Simulation summary

Al3 Co1 Ni2 Ru2 in R3m, (11-20) facet, film 6.1 angstroms in thickness by r²SCAN+rVV10 (remark: doubtful: it includes the strain energy of another functional's geometry) => surface formation energy 2.4 J/m2
Cl3 Ti1 in C2/c, 2D sheet, number of layers: 1 by HSE12s (remark: doubtful: this k-mesh is coarse for a metal) => electron affinity 4.4 eV
As5 Ga4 In2 Sb1 in C2 by HISS+SOC => computed maximum bandgap in the neighbourhood of the Fermi energy 0.911 eV, computed energy separation between the highest filled and lowest empty states 0.911 eV
CuNiO2 in C2/m, (100) surface, 9.7 Å film by r²SCAN+rVV10 (remark: doubtful) => net magnetic moment μ 0.2 μ_B/atom
Ba3 Ni1 O6 Zn2 in C2 by HISS => conduction-band effective mass 0.54 m0
Ca4PbTe5 in I4/mmm by PBEsol => c13 12.48 GPa, c33 99.01 GPa, c44 16.17 GPa, Poisson's ratio (Voigt–Reuss–Hill average) 0.251, polycrystalline longitudinal elastic wave velocity vl 3.768 km s⁻¹, S-wave velocity of the polycrystalline material 2.174 km s⁻¹
Ce1 Mg4 Nd1 Si4 in I4/mmm by PBEsol => formation enthalpy -0.4 eV/atom
As5 B4 Ga1 in Cm, Zn_{Ga} center, 1 in every 5 substituted by HSE06 (remark: doubtful) => computed maximum bandgap in the neighbourhood of the Fermi energy 0.595 eV, total spin magnetic moment of the cell 0.000 Bohr magnetons, maximum spin magnetic moment on a single atom 0.000 Bohr magnetons
In5 N3 P2 in Cm, Sn_{In} center (site 3 of 5), 1 in every 15 substituted by r²SCAN+SOC => DOS near EF (about ±0.4 eV) 0.070 states/eV per atom
Co1 Ni4 Rh4 in I4/mmm, (110) facet, film 10.8 angstroms in thickness by PBEsol => electron spin polarization in an energy window around EF -24.06 %
Be1 Cl3 Cs1 in C2/m by HSE12 => computed min. direct gap 7.583 eV, hole conductivity effective mass (directional harmonic mean) 4.403 m0
Ga2 In3 P5 in I-4m2 by PBEsol => hole conductivity effective mass (directional harmonic mean) 0.157 m0, GH 38.33 GPa, isotropic Young's modulus in the Voigt–Reuss–Hill (VRH) scheme 97.84 GPa, c11 131.2 GPa, c12 30.37 GPa
C2 Hf1 Se2 Ti3 in P3m1, N_{C} center (next to 3 Hf and 3 Ti), 1 in every 8 substituted by HSE06 (remark: doubtful: it includes the strain energy of another functional's geometry) => substitution energy E_sub -1.1 eV
O6 Ru1 Sr1 Te1 in P312 by r²SCAN+D3(BJ) => computed energy separation between the highest filled and lowest empty states 0.456 eV
B1 W2 in I4/mcm, Nb_{W} center, 1 in every 16 substituted by r²SCAN => lattice constant a 5.572 Å, lattice parameter c 4.772 Å, avg. dopant–NN distance (15 neighbors) 2.781 Å, lattice volume change on a per-atom basis 0.665 %
In1 Mo1 Nb14 in P4/mmm, Ta_{Nb} center (site 2 of 5), 1 in every 28 substituted by PET-MAD-S 1.6 (machine-learned potential) => substitution energy E_sub 0.0 eV